Simulation summary

[r2SCAN + SOC] silver bismuth oxide AgBiO3 (space group R-3, rhombohedral), r2SCAN structure (remark: its Fermi surface is small, so slight doping could change this greatly): average Fermi velocity = 2.34 ×10⁵ m/s
[r2SCAN meta-GGA] intermetallic Ni2AuSn4 (space group R-3m, rhombohedral), r2SCAN structure: average Fermi velocity = 8.92 ×10⁵ m/s
[DFT (PBEsol)] intermetallic PtPb3Bi (space group P42/mnm, tetragonal), r2SCAN structure (remark: without dispersion, so weakly bound layers or chains may lie too far apart): average Fermi velocity = 6.34 ×10⁵ m/s
[r2SCAN + SOC] hexagonal ZrRuP, r2SCAN structure: average Fermi velocity = 2.74 ×10⁵ m/s
[HSE06 hybrid DFT] intermetallic Li2Pd (space group P6/mmm, hexagonal), r2SCAN structure (remark: the lattice has imaginary phonons at 295 K in one or more functionals): average Fermi velocity = 10.8 ×10⁵ m/s
[LAK] calcium indium nitride Ca2InN (space group Cmcm, orthorhombic), r2SCAN structure, axes a < c < b: average Fermi velocity = 5.28 ×10⁵ m/s
[r2SCAN meta-GGA] B2 LuAu, r2SCAN structure: average Fermi velocity = 8.70 ×10⁵ m/s
[HSE06 hybrid DFT] L12 Cu3Au (space group Pm-3m, cubic), r2SCAN structure: average Fermi velocity = 13.0 ×10⁵ m/s
[r2SCAN + SOC] molybdenum osmium boride Mo2OsB2 (space group Pnnm, orthorhombic), r2SCAN structure, axes c < a < b: average Fermi velocity = 3.20 ×10⁵ m/s
[LAK] intermetallic Li2RhAl (space group F-43m, cubic), r2SCAN structure: average Fermi velocity = 8.89 ×10⁵ m/s
[HSE06 hybrid DFT] zirconium oxide Zr3O (space group R-3c, rhombohedral), r2SCAN structure: average Fermi velocity = 4.19 ×10⁵ m/s
[HSE06 hybrid DFT] intermetallic LaCuAl3 (space group I4mm, tetragonal), r2SCAN structure: average Fermi velocity = 8.88 ×10⁵ m/s